Simulation summary

Q: What does PBE give for the (11-20) facet of La2CoNi [R3m] (t_film = 8.1 Å) (remark: doubtful: the cell's symmetry or starting geometry may have kept it from a lower structure)?
A: The surface energy is 0.9 J m-2.

Q: What does MACE-MPA-0 (machine-learned potential) give for the (11-20) surface of CdHgSTe [R3m] (6.6 Å film)?
A: The surface energy is 0.1 J m-2.

Task: estimate the PET-OMat-S (machine-learned potential) result for the (11-20) facet of Na2MnN2 [P-3m1] (t_film = 5.9 Å).
Answer: surface energy 0.0 J m-2

Q: What does r2SCAN+rVV10 give for the (11-20) facet of MgZn3O4 [P3m1] (t_film = 8.2 Å)?
A: The surface energy is 1.4 J m-2.

Q: What does PBE give for the (0 1 0) facet of Zr2SiGe [P21/m] (t_film = 5.8 Å)?
A: The surface energy is 1.6 J m-2.

Task: estimate the PBE result for the (001) surface of CuAuSn [I4/mmm] (6.5 Å film).
Answer: surface energy 0.6 J m-2

Q: What does PW91 give for the (1 0 0) facet of hafnia [Pca21] (t_film = 7.9 Å) (remark: doubtful: the cells may differ in a second way, such as a distortion that only some of them made, so their differences needn't come from the stated change)?
A: The surface energy is 1.3 J m-2.

Task: estimate the MEAM (force field) result for the (0 0 1) facet of Ni2Cu3 [C2/m] (t_film = 4.0 Å).
Answer: surface energy 1.8 J m-2

Task: estimate the PBEsol result for the (1 1 0) facet of RuIrSi2 [P4/mmm] (t_film = 14.8 Å).
Answer: surface energy 0.9 J m-2

Task: estimate the PBEsol result for the (1 0 0) facet of YSc2In3N6 [C2/m] (t_film = 13.9 Å).
Answer: surface energy 1.2 J m-2

Task: estimate the PET-MAD-S 1.6 (machine-learned potential) result for the (11-20) surface of MoSiC2 [P63mc] (4.6 Å film).
Answer: surface energy 2.0 J m-2

Q: What does PBEsol give for the (10-10) surface of Ni2Ge [P63/mmc] (10.3 Å film)?
A: The surface energy is 1.9 J m-2.